Calculated properties

| crystal | symmetry | case | theory | remark | result |
|---|---|---|---|---|---|
| second transition state in the aqueous cleavage of the Si-Si bond of SiF-Si under the dimer of a nine-atom cage cut from Si(100) and capped with H (a cluster model of silicon) by water | - | 3 further explicit waters, in pure water, direct path with no adduct; at this point: 2 H transfers | ωB97M-V/SMD//B3LYP-D4 | - | intrinsic atomic orbital (IAO) charge on the Si center 1.16 e; IAO charge q(Si) of the leaving atom -0.14 e |
| bare silicon (001) surface with a 2×1 reconstruction | - | band of the rock of PH2 bonded to Si (one mode per cell) at the reacting site after the step PH3(g) → PH2* + H* (at the two atoms of one dimer (bare Si and bare Si)), cell area 2.4 nm² | DFT-PBEsol | not checked against measurements; the product may have lower forms; rough, from few k-points | infrared band strength per cell, summed over the two in-plane axes 52 km/mol |
| magnesium-doped wurtzite ZnO (33.3% of cation sites) | - | uniform switching path through layered-hexagonal, (0001) film, ε_biax = -3%, one quasirandom Zn32Mg16O48 cell | r2SCAN+rVV10 | - | V/N_cation at the transition state 23.10 Å3; c/a ratio at the transition state 1.721; calculated band gap E_g (at the transition state) 1.77 eV |
| bare Ru(0001) | - | tricarbonyl(trimethylenemethane)ruthenium adsorbed on a full inhibitor layer of thiophene (bound by thiophene → C4H4S*; 2.5 per nm²), 1.57 nm² cell | transition-state theory on optB88-vdW//r2SCAN+rVV10 | not checked against measurements; with estimated vibrations | Arrhenius parameter E_a of molecular desorption at 250 °C 0.79 eV; decadic logarithm of the molecular desorption rate constant in s⁻¹ at 150 °C 8.2; decadic logarithm of the molecular desorption rate constant in s⁻¹ at 250 °C 10.0; decadic logarithm of the molecular desorption rate constant in s⁻¹ at 350 °C 11.2 |
| amorphous 1:1:2 indium-gallium-zinc oxide | - | O atom (neighbours Zn at 1.88 Å (which has 3 O), Zn at 1.93 Å (5 O), Zn at 1.94 Å (4 O); 3.32 Å from the defect) at an O vacancy (charge 0; the missing O was bonded to 2 In and 2 Zn; nearest metals Zn at 1.7 Å, In at 2.0 Å, In at 2.1 Å, Zn at 2.4 Å and In at 3.2 Å) | LAK ΔSCF on r2SCAN geometries | not checked against measurements; a learned potential made the glass | O 1s core-level binding energy shift relative to the O average in the defect-free film -1.17 eV |
| Y3Al5O12 garnet | - | P_Y center, chemical potentials referenced to the elemental phases | DFT-HSE06 | a hybrid suits this metal reservoir poorly; not checked against measurements | energy of defect formation with the Fermi level at the gap centre 8.33 eV; defect charge state q (E_F at midgap) 0.00 e; formation energy at the VBM for charge state +2 2.62 eV; formation energy at the VBM for charge state 0 8.33 eV |
| bare NiSi(010), in the setting Pnma, whose b is the shortest axis | - | Cl atom (in Cl2Ge; bonded to Ge, and to Si of the surface) of reacted GeCl4 (split into Cl3Ge (on Ni and Si) and Cl (on Si)), coverage 0.89 per nm² | PBEsol ΔSCF on r2SCAN+rVV10 geometries | not checked against measurements; the thin slab distorts; the surface is metastable, as it has a lower form; other products may be lower | chemical shift of the chlorine 2p3/2 binding energy relative to chlorine bonded to germanium in GeCl4 vapour, corrected by adding the work function of the adsorbate-free surface -2.65 eV |
| C14 Cu2Cd | - | grain-boundary-free, perfectly rough surfaces (p = 0), orientationally averaged | PBEsol + a Boltzmann size-effect model | not checked against measurements; its bulk resistivity comes from a calculation that missed its lab check | thin-film resistivity at 295 K and 5 nm thickness 15.7 μΩ·cm; thin-film resistivity at 295 K and 10 nm thickness 11.5 μΩ·cm; thin-film resistivity at 295 K and 20 nm thickness 9.13 μΩ·cm; thin-film resistivity at 295 K and 50 nm thickness 7.67 μΩ·cm |
| zinc-blende InAs | F-43m | interstitial Pt | r2SCAN+rVV10 | the spin is unsure; a lower state may be missing | unpaired-electron count n_unp at a net charge of +1 1; unpaired-electron count n_unp at a net charge of 0 0.0; local magnetic moment on the Pt atom in charge state +1, within its PAW sphere 0.19 μB |
| thermal ALD of Rh on Rh(211) from Rh(CH2CHCH2)3, then CH3OH | - | doses: 10 Pa for 2 s then 100 Pa for 10 s, with 5 s purges | a mean-field microkinetic model on optB88-vdW//rev-vdW-DF2 (worse than guessing on published processes) | this model missed its lab check; every site acts as a step edge in the model; the precursor already loosens a ligand as it lands; the model has no sink for the precursor's carbon, so any that stays limits growth; no growth of Rh, with solid C favoured; that may be false, as this functional puts deposition too far uphill | net growth per cycle (GPC) of Rh at 100 °C 0.00 atoms/nm²; net growth per cycle (GPC) of Rh at 200 °C 0.00 atoms/nm²; net growth per cycle (GPC) of Rh at 300 °C 0.00 atoms/nm²; net growth per cycle (GPC) of Rh at 400 °C 0.032 atoms/nm² |
| otherwise H-covered Si(001)-2×1, with one Sn atom just under the site | - | reaction SiHCl3(g) → SiHCl2* + Cl* (dissociative adsorption) at the two atoms of one dimer (bare Si and bare Si), 2.36 nm² cell | r2SCAN+rVV10 | - | TS distance between the two Si atoms that become bonded 3.06 Å; R(Cl-Si) in the transition-state geometry, new bond 2.42 Å; TS bond length of the Si–Cl bond that is cleaved 2.16 Å; lower bound on the imaginary frequency of the transition state 98 1/cm |
| Pca2₁ ZrO2 | - | (111) film, -3% biaxial strain, lowest-barrier unconstrained switching path found, 32 f.u. | DFT-PBEsol | not checked against measurements; the path passes a structure below both polar states | energy barrier to polarisation reversal, ΔE_b 15.9 meV per formula unit |
| aqueous cleavage of the Si-N bond of Si(OPO(OH)2)(OH)2-NHSiH3 (a cluster model of nitride in phosphoric acid) by water | - | pure water, 3 explicit water molecules added, via the associative pathway | ωB97M-V/SMD//B3LYP-D4 | this method missed its lab check; in ωB97M-V/SMD it lies below a neighboring minimum, so is no barrier from that side | G_rel of the 2nd TS (H transfer, 25 °C, reference: reactants at infinite separation) -1.2 kJ/mol |
| unsupported (-111) nanosheet comprising 3 cationic layers of m-Hf0.5Zr0.5O2 (P21/c) | - | layer-by-layer Hf/Zr alternation, 4 O per surface exchanged for F (2 F per O) in a 44 Å² cell | r2SCAN+rVV10 | not checked against measurements | eff. coordination no., cation layer 1 from the surface, avg. of both faces 6.6; eff. coordination no., cation layer 2 from the surface, avg. of both faces 6.7 |
| decomposition of chemisorbed or physisorbed CH2CNCH to surface-bound CHCNCH and H on Al/Ir-terminated IrAl(110) | - | - | harmonic transition-state theory on optB88-vdW//rev-vdW-DF2 | the same calculation in rev-vdW-DF2 missed its lab check on barriers | log10 k_fwd (s⁻¹) at 200 °C 8.0; log10 k_fwd (s⁻¹) at 300 °C 8.9; log10 k_fwd (s⁻¹) at 400 °C 9.5; log10 of the reverse rate coefficient in s⁻¹ per surface site at 300 °C, for unit coverages of the reacting species 7.0 |
| elementary step Ti(CH3)Cl3* + H* ⟶ Ti(CH3)Cl2* + HCl* on Al-terminated γ-phase TiAl(110) | - | - | rev-vdW-DF2 | - | length of the breaking Ti-Cl bond in the transition state 4.17 Å; forming Cl-H bond distance at the TS 1.51 Å; transition-state imaginary-mode wavenumber with immobile slab atoms, sign dropped 460 1/cm; net QTAIM charge on the adsorbate in the transition state -1.53 e; zero-point energy correction to the forward activation energy -0.13 eV |